Simulation summary

| crystal | symmetry | case | functional | theoretical bandgap energy [eV] | experiment |
|---|---|---|---|---|---|
| Sc₃SiTeSe | Imm2, #44 | - | HISS | 0.00 | - |
| silver cadmium lead sulfide (Ag₂CdPbS₄) | I4̄2m, #121 | - | B1WC | 0.34 | - |
| indium gallium aluminum oxide (InGa₂AlO₆) | R3̄, #148 | (0001) plane strained biaxially by +1.5% | r2SCAN+D3(BJ)-ATM | 3.09 | - |
| KSbTe₂ | P4mm, #99 | - | PBEsol+D3(BJ) | 0.28 | - |
| SbAlF₆ | R3̄, #148 | lattice fixed to that of IrAlF₆ | hybrid DFT (HSE06) | 5.56 | - |
| scandium indium sulfide (Sc₂InS) | R3m, #160 | - | hybrid DFT (HSE06) | 0.00 | - |
| ordered Pd₂Ge₀.₅Si₀.₅ | P4/mmm, #123 | - | AM05 | 0.00 | - |
| cubic perovskite potassium trifluorozincate | - | (001) plane strained biaxially by -1.5% | hybrid DFT (HSE06) | 6.24 | - |
| K₂SnSeTe | P2₁/m, #11 | - | HISS | 1.35 | - |
| Al7P2As3Sb2 | R3m | +1.5% biaxial strain in the (10-10) plane | hybrid DFT (HSE06) | 0.78 | - |
| intermetallic SrPd₂Au₄ | I4/mmm, #139 | - | r2SCAN-L | 0.00 | - |
| Pb₄SnSe₂Te₃ | R3m, #160 | biaxially strained by -4.5% in the (0001) plane, cell otherwise fixed | hybrid DFT (HSE06) | 0.00 | - |
| Ba₂SrCaTa₂O₉ | P3̄m1, #164 | - | hybrid DFT (HSE06) | 4.79 | - |
| rubidium gold fluoride (RbAuF₆) | R3̄m, #166 | lattice fixed to that of CsAuF₆ | DFT (LDA) | 1.86 | - |
| MgAsSe₂Br | C2/m, #12 | - | hybrid DFT (HSE06) | 1.85 | - |
| Mg₃HgS₂Se₂ | R3m, #160 | - | evGW0@r2SCAN | 2.44 | - |
| C11b FeAl₂ | - | - | hybrid DFT (HSE06) | 1.17 | - |
| barium lanthanum palladium antimonide (BaLaPd₂Sb₂) | P3̄m1, #164 | - | PBEsol+U | 0.00 | - |
| triiron silicide | Fm3̄m, #225 | [001] axis strained uniaxially by -0.8% | HISS | 0.00 | unstrained Fe3Si (Fm-3m): band gap 0 eV (metallic, no gap) |
| In6PSb5 | C222 | at 1.5 GPa | r2SCANh | 0.69 | - |
| Li₃ClI₂ | Imm2, #44 | (001) plane strained biaxially by +1.5% | hybrid DFT (HSE06) | 5.23 | - |
| Mg3BN3 | P4/mmm | +2% biaxial strain in the (001) plane | hybrid DFT (HSE06) | 1.04 | - |
| Au3Pd | P63/mmc | on the lattice of Au3Cu | hybrid DFT (HSE06) | 0.00 | - |
| Li₂AgAsS₄ | I4̄2m, #121 | - | hybrid DFT (HSE06) | 2.59 | - |